DFT results

chalcopyrite BeSnAs2 was studied in G0W0 with spin-orbit coupling, where its calculated band gap equals 1.4 eV.

K5As4 (No. 2) was studied in r2SCAN+rVV10, where its density equals 2.66 g/cm³, its energy above competing phases equals 92 meV/atom, its cohesive energy equals 2.37 eV/atom and its states at Fermi level equals 0.12 per eV per atom.

Gd12Mg3Al10Si6O48 (No. 148) was studied in r²SCAN, where its shear modulus equals 94 GPa and its Young's modulus equals 237 GPa.

Within r²SCAN, a (0 1 0)-oriented orthorhombic perovskite PrGaO3 surface is found to have a surface energy of 1.4 J/m².

Ba2VF6 (P21/c) was studied in r2SCAN+U (remark: the magnetic order is undecided), where its magnetic moment equals 0.3 μB per atom.

Al3AsS3 (No. 7) was studied in derived from a search for surface states (r2SCAN+rVV10), where its share of the crystal's semilocal gap that the face keeps equals 94 %.

SrGa2O4 (No. 14) was studied in HSE06, where its magnetic moment equals 0.0 μB per atom.

Within r²SCAN, AgGaOS (P21/c) is found to have a magnetic moment of 0.0 μB per atom.

W4CoNi4Pt3 (No. 25) was studied in r²SCAN, where its calculated band gap equals 0.0 eV.

Cs2NaAsO3 (No. 198) was studied in r2SCAN+rVV10, where its density equals 4.04 g/cm³, its energy above competing phases equals 50 meV/atom and its cohesive energy equals 3.74 eV/atom.

Within r²SCAN, ordered TiGe0.75Si0.25 (No. 11) is found to have a shear modulus of 85 GPa and a Young's modulus of 212 GPa.

BeGeO3 (No. 167) was studied in HSE06, where its formation energy equals -2.0 eV per atom.

a (0001)-oriented Ti2ZnN surface (No. 164) was studied in r²SCAN, where its surface energy equals 1.4 J/m².

Within r²SCAN, Pd4Sn4HTe4 (R3) (no spin) is found to have a density of 8.13 g/cm³, a cohesive energy of 3.44 eV/atom and a states at Fermi level of 0.243 per eV per atom.

AgPb7Al16Se16S16 (No. 3) was studied in HSEsol, where its calculated band gap equals 0.4 eV.

Within r²SCAN, K2CdSiO4 (No. 82) is found to have a bulk modulus of 59 GPa.

a (3 1 1)-oriented TiSn2 surface (No. 70) was studied in RPBE, where its adsorption energy of H by RPBE equals -0.10 eV.

Within r²SCAN, SrCaZr10Bi2N5 (No. 115) is found to have a volume of 20 Å³ per atom.

Ti11Si5 (Amm2) was studied in r²SCAN, where its magnetic moment equals 0.0 μB per atom.

Within r2SCAN+U+rVV10, TlFe(CO3)(SeO3) (No. 146) is found to have a volume of 14 Å³ per atom.

Within G0W0 from r2SCAN (with r2SCAN's spin-orbit coupling added), HgAl2S4 (Fd-3m) is found to have a calculated least direct gap by G0W0 with spin-orbit coupling of 2.67 eV and a calculated excess of the least direct gap over the band gap by G0W0 with spin-orbit coupling of 0.00 eV.

Sc2Ir3Ga (Cmmm) was studied in r²SCAN, where its density equals 13.10 g/cm³, its energy above competing phases equals 30 meV/atom, its cohesive energy equals 6.30 eV/atom and its states at Fermi level equals 0.14 per eV per atom.

La4AlTe3 (No. 221) was studied in r²SCAN, where its formation energy equals -1.5 eV per atom.

Within r²SCAN, TiTa6V12WS38 (No. 147) is found to have a magnetic moment of 0.3 μB per atom.

HfTa7O20 (No. 1) was studied in r²SCAN, where its formation energy equals -3.1 eV per atom.

Within r²SCAN, YMgB5O10 (P21/c) is found to have a formation energy of -2.9 eV per atom.

Within r²SCAN, LuYAl2O6 (No. 11) is found to have a density of 6.83 g/cm³, an energy above competing phases of 8 meV/atom and a cohesive energy of 6.87 eV/atom.

Within r²SCAN, a (0 0 1)-oriented Ir7PtB8Br surface (No. 59) is found to have a work function of 5.2 eV.

BaSrLaAlSe5 (No. 69) was studied in r2SCANh, where its volume equals 28 Å³ per atom.

Within HSE06, ordered In0.5Al0.5As (No. 33) is found to have a calculated band gap of 1.7 eV.

a (0 0 1)-oriented Mg29Ga2Te32 surface (No. 111) was studied in r2SCAN+rVV10, where its surface energy equals 0.7 J/m².

HgOS (No. 173) was studied in HSEsol, where its volume equals 19 Å³ per atom.